Simulation summary

Crystal & Theory & Remark & Log10 of the desorption rate constant in s⁻¹ (200 °C) & Log10 of the desorption rate constant in s⁻¹ (300 °C) & Log10 of the desorption rate constant in s⁻¹ (400 °C) \\
\hline
CpH adsorbed on Mo/Si-terminated tetragonal MoSi2(110) & detailed balance with unit sticking on optB88-vdW//rev-vdW-DF2 & the same calculation in rev-vdW-DF2 missed its lab check on binding energies & 1.1 & 4.1 & 6.2 \\
SiCl$_4$(ads) on Cu(111) & detailed balance with unit sticking on rev-vdW-DF2 & this method missed its lab check on binding energies & 12.2 & 12.7 & 13.0 \\
AlCpI2 adsorbed on Al-terminated θ-CuAl2(001) & detailed balance with unit sticking on r²SCAN+rVV10//rev-vdW-DF2 & the same calculation in rev-vdW-DF2 missed its lab check on binding energies; an adsorbate has partly split & -3.4 & 0.1 & 2.5 \\
ZnCl$_2$(ads) on Co(0001) & detailed balance with unit sticking on optB88-vdW//rev-vdW-DF2 & the same calculation in rev-vdW-DF2 missed its lab check on binding energies; some starts fell apart, so it may be short-lived & -1.4 & 1.4 & 3.4 \\
HCl adsorbed on the Ni/Si-terminated NiSi(111) surface & detailed balance with unit sticking on r²SCAN+rVV10//rev-vdW-DF2 & the same calculation in rev-vdW-DF2 missed its lab check on binding energies & 11.3 & 11.8 & 12.0 \\
adsorbed AlH(CH$_3$)$_2$ on Al-terminated RuAl(100) & detailed balance with unit sticking on RPBE//rev-vdW-DF2 & the same calculation in rev-vdW-DF2 missed its lab check on binding energies & 5.8 & 8.0 & 9.5 \\
CH$_2$C(OH)CHCO(ads) on Rh(111) & detailed balance with unit sticking on optB88-vdW//rev-vdW-DF2 & the same calculation in rev-vdW-DF2 missed its lab check on binding energies & -11.2 & -5.8 & -2.1 \\
CH3CHCH2 adsorbed on Si-terminated MnP-type RhSi(011) (axes b < a < c) & detailed balance with unit sticking on r²SCAN+rVV10//rev-vdW-DF2 & the same calculation in rev-vdW-DF2 missed its lab check on binding energies & 6.8 & 8.7 & 10.0 \\